According to DFT (r2SCAN), F at the Σ11 (113)[1-10] symmetric tilt grain boundary of fcc Rh (substituting on the most compressed Rh site, one solute atom per 0.84 nm²) (remark: this method missed its lab check) has an E_seg vs. substitutional solute in bulk Rh (E_seg < 0: segregation favored) of -0.15 eV.
At the DFT (r2SCAN) level, Cl at the Rh(111)/TiN(111) coincidence interface with N-terminated TiN (substituting on the most open Rh site, one solute atom per 1.00 nm², matched at 16:13 surface cells, rotated by 13.9°, TiN strained by -0.4% and -0.4%) (remark: not checked against measurements; an idealized interface, with no sites tried inside the TiN) shows an E_seg vs. substitutional solute in bulk Rh (E_seg < 0: segregation favored) of -0.31 eV.